First-principles data

[optB88-vdW] HgGe2S2 (space group No. 166): directionally averaged hole effective mass (harmonic mean) = 0.456 m0